DFT results

crystal  symmetry  method  E_form [eV/atom]
K3Pa2NpN6  C2/m  DFT-r2SCAN  -1.29
CuPb2Li2B4O10  C2/c  DFT-r2SCAN  -2.13